At the r2SCAN ΔSCF on r2SCAN+rVV10 geometries level, a surface Ru atom (bonded to 6 Al and 4 Ru, and to O of the adsorbate; level with the adsorbate-free surface's top heavy atom; one of 2 alike) beside adsorbed atomic O on bare RuAl(110) (coverage 1.00 per nm²) (remark: its lab check passed, but had no case like this) shows a core-level Ru 3d5/2 binding-energy shift (relative to the substrate's own line) of 0.38 eV, an initial-state part of the Ru 3d5/2 shift (relative to the substrate's own line) of 0.53 eV and a final-state (screening) part of the Ru 3d5/2 shift (relative to the substrate's own line) of -0.15 eV.